Calculated properties

crystal; symmetry; system; theory; remark; result
monoclinic BaVO₃; P2₁/m, no. 11; keeping the SrVO₃ lattice; HSE06; -; magnetization M 0.20 μB/atom
monoclinic Mg₂Cd₂S₃Se; C2, no. 5; -; SCAN+rVV10; doubtful: it includes the strain energy of another functional's geometry; ΔEf -1.18 eV per atom
tetragonal AgCu₅P; P4/mmm, no. 123; -; r2SCAN; -; mean atomic volume 13.2 Å³ per atom
cubic cesium silicofluoride (Cs₂SiF₆); Fm3̄m, no. 225; -; sX-LDA; -; calculated band-gap energy 9.30 eV
KScBi2O6; R3; R3 order with 100% unlike pairs; SevenNet-l3i5 (machine-learned potential); -; mean atomic volume 15.4 Å³ per atom
monoclinic MgPd₂O₃; C2/m, no. 12; -; r2SCAN; -; ΔEf -1.22 eV per atom
tetragonal Hf₄ZnIn₃; I4/mmm, no. 139; -; PBEsol; -; mean atomic volume 19.9 Å³ per atom
tetragonal ScIrRh₂; P4/mmm, no. 123; -; LDA; -; ΔEf -0.62 eV per atom
tetragonal Hf₂VIn; P4/mmm, no. 123; +1% isotropic strain within the (001) plane; r2SCAN; -; "power reflection coefficient at 589 nm 47.02 %; refractive index n (λ = 589 nm) 3.886; refractive index n (λ = 193 nm) 1.129; extinction coefficient k at 193 nm 2.066"
tetragonal zinc titanium nitride (ZnTiN₂); I4₁/amd, no. 141; -; LDA; -; mean atomic volume 9.4 Å³ per atom
tetragonal CoSn₄; P4/nbm, no. 125; +0.5% isotropic strain within the (001) plane; PBEsol; -; average of the two in-plane principal stresses (tension taken as positive) 0.921 GPa
orthorhombic Mg₄NiRhFe₂Sb₄; I222, no. 23; -; PBEsol; -; ΔEf -0.29 eV per atom
IrCuHgGa; I-4m2; -; HSE06; -; "near-Fermi-level density of states (DOS, window half-width ≈ 0.2 eV) 0.276 states/eV per atom; ⟨vF⟩ 8.375 10⁵ m/s"
monoclinic ZrMo₂SnTe₈; P2/m, no. 10; pressure: 4 GPa; r2SCAN; -; near-Fermi-level density of states (DOS, window half-width ≈ 0.4 eV) 0.569 states/eV per atom
trigonal ScAlSi₂; P3̄m1, no. 164; -; r2SCAN-L; doubtful: it includes the strain energy of another functional's geometry; ΔEf -0.32 eV per atom
tetragonal Mn₂Al; I4/mmm, no. 139; -; HSE06; -; mean atomic volume 11.2 Å³ per atom